| compound | system | method | remark | result |
|---|---|---|---|---|
| InP (F-43m) with Mg on 3.7% of the In sites (7.3×10²⁰ cm⁻³) | periodic array of neutral dopants, at the undoped r2SCAN+rVV10 lattice, no spin-orbit coupling | TASK on r2SCAN geometries | not checked against measurements | Fermi-surface band velocity as a fraction of the undoped band's, corrected for folding by the dopant superlattice 0.95; retained spectral weight (unfolded band, Fermi surface) 98 %; relative Mg weight in the band's Fermi-surface states 0.4 %; pre-doping band weight on the replaced atom at E_F 0.9 % |
| SnO2 (P42/mnm) with a substitutional antimony concentration of 1.7×10²¹ cm⁻³ (6.25% of the tin positions) | regularly spaced neutral dopants, constrained to the pristine r2SCAN cell, no SO coupling | LAK on r2SCAN geometries | not checked against measurements | Fermi-surface band velocity as a fraction of the undoped band's, corrected for folding by the dopant superlattice 1.01; retained spectral weight (unfolded band, Fermi surface) 90 %; relative Sb weight in the band's Fermi-surface states 12 %; pre-doping band weight on the replaced atom at E_F 3.4 % |
| SnO2 (P42/mnm) with a substitutional hydrogen concentration of 1.1×10²¹ cm⁻³ (2.08% of the oxygen positions) | regularly spaced neutral dopants, constrained to the pristine r2SCAN cell, no SO coupling | r²SCAN | not checked against measurements | Fermi-surface band velocity as a fraction of the undoped band's, corrected for folding by the dopant superlattice 0.73; retained spectral weight (unfolded band, Fermi surface) 73 %; relative H weight in the band's Fermi-surface states 0.7 %; pre-doping band weight on the replaced atom at E_F 1.0 % |
| 4H polytype of SiC (P6₃mc) with indium substituted for 6.25% of its carbon atoms (3.0×10²¹ dopants per cm³) | periodically repeated neutral dopants, h site coordinated by 4 Si, r2SCAN lattice constants of the pristine host, site symmetry 3m, no SOC | TASK on r2SCAN geometries | not checked against measurements; another form is close in energy, and other methods may prefer it | band velocity relative to the undoped band's (corrected for the array's band folding, valence band, at the level that one hole per dopant would reach) 0.74; unfolded VB spectral weight retention at the one-hole-per-dopant level 64 %; share of the band on In (valence band, at the level that one hole per dopant would reach) 0.3 %; share of the band on the replaced atom before doping (valence band, at the level that one hole per dopant would reach) 4.6 % |
| Si3Ge (space group P-4m2) with 4.17% of the Si atoms replaced by As (1.5×10²¹ cm⁻³) | ordered alloy, periodic array of neutral dopants, site beside 2 Si and 2 Ge, at the undoped r2SCAN lattice, site symmetry mm2, no spin-orbit coupling | r²SCAN | not checked against measurements; another form is close in energy, and other methods may prefer it | Fermi-surface band velocity as a fraction of the undoped band's, corrected for folding by the dopant superlattice 0.96; retained spectral weight (unfolded band, Fermi surface) 90 %; relative As weight in the band's Fermi-surface states 7.3 %; pre-doping band weight on the replaced atom at E_F 3.0 % |
| 4H-SiC (P63mc) with Ga on 2.78% of the C sites (1.3×10²¹ cm⁻³) | periodic array of neutral dopants, site beside 4 Si (hexagonal), at the undoped r2SCAN lattice, site symmetry 3m, no spin-orbit coupling | TASK on r2SCAN geometries | not checked against measurements; another form is close in energy, and other methods may prefer it | band velocity relative to the undoped band's (corrected for the array's band folding, valence band, at the level that one hole per dopant would reach) 0.92; unfolded VB spectral weight retention at the one-hole-per-dopant level 73 %; share of the band on Ga (valence band, at the level that one hole per dopant would reach) 0.7 %; share of the band on the replaced atom before doping (valence band, at the level that one hole per dopant would reach) 2.1 % |
| Si3Ge (space group P-4m2) with 12.5% of the Ge atoms replaced by Sb (1.5×10²¹ cm⁻³) | ordered alloy phase, periodic dopants in the neutral charge state, undoped r2SCAN lattice vectors, spin-orbit effects omitted | TASK on r2SCAN geometries | not checked against measurements | Fermi-surface band velocity as a fraction of the undoped band's, corrected for folding by the dopant superlattice 1.02; retained spectral weight (unfolded band, Fermi surface) 97 %; relative Sb weight in the band's Fermi-surface states 9.4 %; pre-doping band weight on the replaced atom at E_F 4.5 % |
| F-43m SiGe host with tin incorporated at 1.56% of the silicon lattice positions (3.7×10²⁰ cm⁻³) | ordered alloy phase, periodic dopants in the neutral charge state, undoped r2SCAN lattice vectors, spin-orbit effects omitted | LAK on r2SCAN geometries | not checked against measurements | zone-folding-corrected conduction-band group velocity relative to the undoped band's, at the Fermi level that one electron per dopant would give 1; Bloch character of the unfolded conduction band at the filling level for one electron per dopant atom 99 %; projection of the conduction band onto Sn atoms at the Fermi energy for one electron per dopant atom 0.8 %; percentage contribution of the replaced atom to the undoped conduction band, at the level it would fill to if each dopant gave one electron 0.7 % |
| c-Ge (Fd-3m) at a substitutional Bi doping level of 6.8×10²⁰ cm⁻³ (atomic fraction 1.56%) | periodic neutral impurities, r2SCAN lattice of the undoped host, spin-orbit coupling neglected, conduction band minimum taken at the L point | r²SCAN | not checked against measurements | Fermi-surface band velocity as a fraction of the undoped band's, corrected for folding by the dopant superlattice 0.98; retained spectral weight (unfolded band, Fermi surface) 91 %; relative Bi weight in the band's Fermi-surface states 6.3 %; pre-doping band weight on the replaced atom at E_F 1.6 % |
| β-Ga2O3 (C2/m) with Sn on 8.33% of the Ga sites (3.2×10²¹ cm⁻³) | periodic array of neutral dopants, site beside 6 O, at the undoped r2SCAN lattice, site symmetry m, no spin-orbit coupling | LAK on r2SCAN geometries | not checked against measurements | Fermi-surface band velocity as a fraction of the undoped band's, corrected for folding by the dopant superlattice 0.98; retained spectral weight (unfolded band, Fermi surface) 91 %; relative Sn weight in the band's Fermi-surface states 13 %; pre-doping band weight on the replaced atom at E_F 4.0 % |
| β-Ga2O3 (C2/m) with H on 1.11% of the O sites (6.3×10²⁰ cm⁻³) | periodic array of neutral dopants, site beside 3 Ga (1 of them tetrahedral), at the undoped r2SCAN lattice, site symmetry m, no spin-orbit coupling | r²SCAN | not checked against measurements; another form is close in energy, and other methods may prefer it | Fermi-surface band velocity as a fraction of the undoped band's, corrected for folding by the dopant superlattice 0.96; retained spectral weight (unfolded band, Fermi surface) 94 %; relative H weight in the band's Fermi-surface states 0.4 %; pre-doping band weight on the replaced atom at E_F 0.6 % |
| SnO2 (P42/mnm) with a substitutional lead concentration of 1.7×10²¹ cm⁻³ (6.25% of the tin positions) | regularly spaced neutral dopants, constrained to the pristine r2SCAN cell, no SO coupling | TASK on r2SCAN geometries | not checked against measurements | zone-folding-corrected conduction-band group velocity relative to the undoped band's, at the Fermi level that one electron per dopant would give 0.91; Bloch character of the unfolded conduction band at the filling level for one electron per dopant atom 57 %; projection of the conduction band onto Pb atoms at the Fermi energy for one electron per dopant atom 30 %; percentage contribution of the replaced atom to the undoped conduction band, at the level it would fill to if each dopant gave one electron 3.3 % |